Computed values

* GaSiGe2 (space group P1), P1 order with 62% unlike pairs: LDA volume 17.1 Å³ per atom
* cubic Mg4SnSiO8 (space group F-43m), (001) plane strained biaxially by +3%, remaining dimensions unchanged: PBE mean distance to the nearest neighbour 1.910 Å, shortest distance from Sn to its first shell of neighbours 1.989 Å, longest distance from Sn to its first shell of neighbours 1.989 Å
* cubic Sn3SiGe4 (space group P-43m), (001) in-plane biaxial strain of +2.4%: MACE-MPA-0 (machine-learned potential) volume 27.4 Å³ per atom
* monoclinic HfZrAs2P2 (space group Pm), uniaxial strain ε = +1.2% along [100]: PBE lattice constant a 6.757 Å, lattice constant b 3.599 Å, lattice constant c 8.899 Å, density 7.390 g/cm³, mean distance to the nearest neighbour 2.653 Å, shortest distance from As to its first shell of neighbours 2.562 Å
* tetragonal Hf2ZrGeO8 (space group P-4m2): MACE-MPA-0 (machine-learned potential) volume 11.2 Å³ per atom
* monoclinic HfZrTi2O8 (space group Cm): SevenNet-l3i5 (machine-learned potential) volume 13.6 Å³ per atom
* GaSbSeTe2, two-dimensional crystal: HSE03 (remark: doubtful) electron affinity 4.50 eV
* rhombohedral SnGeTe2 (space group R3m), (0001) in-plane biaxial strain of +2%: PBEsol calculated band gap 0.20 eV